(101) surface of α-cristobalite SiO2 with 4.9 Q³ silanols/nm², band of the O-H stretch of OH bonded to Hf and Si (one mode per cell) at the reacting site after the step O-Hf(NEtMe)(OH)2* + H2O → O-Hf(OH)3* + HNEtMe (earlier: Hf(NEtMe)4 binds at O-H and loses NEtMe as HNEtMe, then H2O replaces the grafted group's NEtMe with OH, releasing HNEtMe (twice)), lateral cell size 1.6 nm²; PBEsol (remark: not checked against measurements; the product may have lower forms; rough, from few k-points); infrared intensity (per cell, summed over both in-plane directions) 180 km/mol
adsorbate-free Si(001)-(2x1), band of the wag of GeH2 bonded to Ge (mixed with the rock of GeH2 bonded to Ge; the lower in wavenumber of 2 such; one mode per cell) at the reacting site after the step Ge2H6(g) → Ge2H5* + H* (at the two atoms of one dimer (bare Si and bare Ge)), lateral cell size 2.4 nm²; PBEsol (remark: not checked against measurements; the product may have lower forms); infrared intensity (per cell, field normal to the surface) 12 km/mol
half a monolayer of O in threefold-hollow sites on Mo(110), 2×1, band of the in-plane vibration of H bonded to three Mo (the lower in wavenumber of 2 such; one mode per cell) at the reacting site after the step H2O → OH* + H* (H2O dissociates at a bond to H), lateral cell size 1.1 nm²; rev-vdW-DF2 (remark: not checked against measurements; the product may have lower forms); infrared intensity (per cell, field normal to the surface) 0.0 km/mol
OH-terminated amorphous InGaZnO4 (6.9 OH nm⁻²), band of the Ga-O stretch of OH bonded to Ga and Hf (one mode per cell) at the reacting site after the step O-H* + HfCl4 → O-HfCl3* + HCl, lateral cell size 1.2 nm²; PBEsol (remark: not checked against measurements; one small patch, and a learned potential made the glass; the product may have lower forms; rough, from few k-points); infrared intensity (per cell, summed over both in-plane directions) 43 km/mol
bare iridium (111) substrate, band of the symmetric C-H stretch of CH3 bonded to Ir (one mode per cell) at the reacting site after the step Pt(MeCp)Me3 → Pt(MeCp)Me2* + Me*, lateral cell size 1.0 nm²; PBEsol (remark: not checked against measurements; other bonds also changed, which the equation doesn't show; the product may have lower forms); infrared intensity (per cell, field normal to the surface) 4.6 km/mol
(10-10) surface of β-Si3N4 bearing 4.5 NH2 and 4.5 NH per square nanometer, band of the rock of NH2 bonded to Si (the higher in wavenumber of 2 such; one mode per cell) at the reacting site after the step N-H* + Hf(NMe2)4 → N-Hf(NMe2)3* + HNMe2, lateral cell size 1.3 nm²; rev-vdW-DF2 (remark: not checked against measurements; the product may have lower forms); infrared intensity (per cell, field normal to the surface) 0.3 km/mol
bare Ru(0001), band of the symmetric C-H stretch of CH3 bonded to Si (one mode per cell) at the reacting site before the step SiMe3* → SiMe2* + Me* (earlier: SiMe3(NMe2) dissociates at its bond to NMe2), 1.0 nm² cell; rev-vdW-DF2 (remark: not checked against measurements); infrared intensity (per cell, field normal to the surface) 13 km/mol
bare monoclinic HfO2(-111), band of the Si-O stretch of O bonded to two Hf and Si (one mode per cell) at the reacting site after the step SiCl4 → SiCl3* + Cl*, 1.3 nm² cell; rev-vdW-DF2 (remark: not checked against measurements; the product may have lower forms); infrared intensity (per cell, field normal to the surface) 140 km/mol